Q: What does r2SCAN on r2SCAN+rVV10 geometries give for an F atom (bonded to Si; one of 2 alike) of intact adsorbed SiF2 on (2×2)-O_hcp/Ru(0001) at θ_O = 0.25 (surface concentration Γ = 0.99 nm⁻²) (remark: a bond of the surface opens)?
A: The ground-state q_Bader(F) is -0.85 e, the Bader atomic charge q(F) in the core-hole final state, hole charge counted is -0.06 e and the gain in QTAIM electron population of the adsorbate due to the core hole (exaggerates the charge transfer) is 0.59.

Task: estimate the DFT (PBEsol) result for Bi at the coincidence-site interface formed by Cu(111) and wurtzite-type AlN(0001) with Al termination (1 solute per 0.72 nm², 13:9 surface unit cell match, twist angle 13.9°, AlN strain -2.2% and -2.2%) (remark: the same calculation in r2SCAN missed its lab check; an idealized interface, with no sites tried inside the AlN; the conductor would break within itself first; includes a transfer of charge that parted faces wouldn't have).
Answer: effect of solute on work of separation, per solute atom, Rice-Wang (positive = cohesion-enhancing, negative = embrittling), AlN-side fracture surface carrying the solute -3.16 eV

Q: What does LAK on r2SCAN geometries give for a Ga atom (bonded to 4 O; to 5 O without the defect; 2.28 Å from the defect) at an O vacancy holding two H (charge 0; as two H on metals; the missing O was bonded to 2 In, 1 Ga and 1 Zn; nearest metals In at 2.0 Å, In at 2.2 Å, Ga at 2.3 Å, Zn at 2.8 Å and Ga at 3.3 Å) in a-InGaZnO (In:Ga:Zn = 3:1:2) (remark: such values missed their lab check; a learned potential made the glass; includes a lasting rearrangement of the glass)?
A: The ⁷¹Ga quadrupole coupling C_Q (eQV_zz/h) is 12.9 MHz.

Q: What does ωB97M-V//ωB97X-D3(BJ) give for the gas-phase dissociation TeCl(NEt2)⁺ → Te(NEt2) + Cl⁺ (remark: not checked against measurements; the ion is at best metastable)?
A: The D(0 K) is 8.06 eV.

Task: estimate the HSE06 hybrid DFT result for La on Ga's site in GaAl3P4 (P-43m) (an ordered alloy) (remark: this charge state isn't settled).
Answer: minimum La–P interatomic distance in charge state 0 2.75 Å and displacement of La from the lattice site in charge state 0 0.10 Å

Q: What does r2SCAN meta-GGA give for a boron interstitial defect in ScAl (Pm-3m) (ground-state configuration, B adjacent to 2 Al and 4 Sc)?
A: The B Bader charge is -2.81 e and the Bader atomic volume of boron is 19.0 Å³.

Q: What does r2SCAN meta-GGA give for a free-standing (0001) nanofilm (thickness 1.3 nm) of tantalum nitride (P-6m2) (9 atomic layers, Ta-terminated on both sides, ordered F adlayer of 6.7 atoms/nm² on the top surface, T = 300 K, transport along [11-20]) (remark: not checked against measurements; a slightly lower magnetic state may exist)?
A: The conductance per unit width in the ballistic limit (Fermi energy shifted by -0.2 eV) is 6.95 G₀/nm, the conductance per unit width in the ballistic limit (Fermi energy shifted by -0.1 eV) is 5.96 G₀/nm, the conductance per unit width in the ballistic limit (Fermi energy shifted by +0.1 eV) is 4.41 G₀/nm and the conductance per unit width in the ballistic limit (Fermi energy shifted by +0.2 eV) is 3.66 G₀/nm.

Task: estimate the r2SCAN with a full core hole result for an O atom (neighbours Zn at 1.81 Å (which has 3 O), Ga at 1.84 Å (4 O), In at 2.07 Å (4 O); 2.31 Å from the defect) at an O vacancy (charge +2; the missing O was bonded to 2 In and 2 Zn; nearest metals In at 2.4 Å, Zn at 2.4 Å, Zn at 2.5 Å, In at 2.7 Å and Ga at 3.4 Å) in amorphous InGaZnO4 of low density (5.24 g/cm³) (remark: such values missed their lab check; a learned potential made the glass).
Answer: change in oxygen K-edge X-ray absorption onset energy from that of the same atom without the defect 0.21 eV and change in oxygen K-edge X-ray absorption centroid energy from that of the same atom without the defect -0.06 eV